Simulation summary

Ba₄NSb₂ (I4/mmm) by r2SCAN+rVV10 => formation energy per atom -1.10 eV atom⁻¹
La₁₀O₃Sn₄ (I4/mmm) by r²SCAN => formation energy per atom -1.59 eV atom⁻¹
Pt4Cu3Sb (I4/mmm) by r²SCAN => formation energy per atom -0.23 eV atom⁻¹
Cu₂RhSr₂ (Immm) by r²SCAN => formation energy per atom -0.14 eV atom⁻¹
Ba₂Ge₄IrRh₃ (P4̄m2) by r²SCAN => formation energy per atom -0.80 eV atom⁻¹
GeScY (I4/mmm) by r²SCAN => formation energy per atom -0.85 eV atom⁻¹
Ca₃Cu₂Zn₄ (C2/m) by r²SCAN => formation energy per atom -0.21 eV atom⁻¹
AlAsNi (F4̄3m) by r²SCAN => formation energy per atom -0.45 eV atom⁻¹
Cs₄Se₉Sn₃Yb (R3) by r2SCAN+rVV10 => formation energy per atom -1.15 eV atom⁻¹
rubidium copper trichloride (C2/c) by r2SCAN+U => formation energy per atom -1.37 eV atom⁻¹
AlCo₂Pr₂ (Immm) by r²SCAN => formation energy per atom -0.12 eV atom⁻¹
Cl₆InPuSr (P3̄1c) by r2SCAN+U => formation energy per atom -2.21 eV atom⁻¹
AlPb₃Zr₅ (P6₃/mcm) by r²SCAN => formation energy per atom -0.45 eV atom⁻¹
Al₃HoO₈Pb₂ (Pn3̄m) by r²SCAN => formation energy per atom -2.82 eV atom⁻¹
Fe₂PdPt (P4/mmm) by r²SCAN => formation energy per atom -0.24 eV atom⁻¹
CuFrS₃ (C2/c) by r2SCAN+rVV10 => formation energy per atom -0.58 eV atom⁻¹
Rb4Pr3NpS8 (R-3m) by r2SCAN+rVV10 => formation energy per atom -2.07 eV atom⁻¹
Ag₈CaZn₄ (I4/mmm) by r²SCAN => formation energy per atom -0.14 eV atom⁻¹
WNi2Pd5 (Pbam) by r²SCAN => formation energy per atom -0.01 eV atom⁻¹
Nb3Mn8Ir (P3m1) by r²SCAN => formation energy per atom -0.10 eV atom⁻¹
Cs2SiTeSeS (C2/m) by r2SCAN+rVV10 => formation energy per atom -1.13 eV atom⁻¹
LaYNi2B2N2 (P4mm) by r²SCAN => formation energy per atom -1.08 eV atom⁻¹
Al₃MgZn (P2₁/m) by r²SCAN => formation energy per atom 0.05 eV atom⁻¹
C8H8O14P2Sn4 (P21/c) by r2SCAN+rVV10 => formation energy per atom -1.11 eV atom⁻¹
Fe3NiAs2 (Pmc21) by r²SCAN => formation energy per atom -0.02 eV atom⁻¹
dhcp aluminum by r²SCAN => formation energy per atom 0.02 eV atom⁻¹
Al₂BaGa₂ (I4/mmm) by r²SCAN => formation energy per atom -0.44 eV atom⁻¹
CsInIBr (Pm) by r2SCAN+rVV10 => formation energy per atom -1.21 eV atom⁻¹
Rb2SrAs2O7 (C2/c) by r²SCAN => formation energy per atom -2.05 eV atom⁻¹
cobalt sesquisulfide (Pbcn) by r²SCAN => formation energy per atom -0.47 eV atom⁻¹ [observed: Co2S3 (phase not stated): formation enthalpy -213.5 kJ/mol (298 K)]
Bi₂Na₃NdS₆ (C2/m) by r²SCAN => formation energy per atom -1.28 eV atom⁻¹
chromium selenide bromide (Pmmn) by r2SCAN+rVV10 => formation energy per atom -0.94 eV atom⁻¹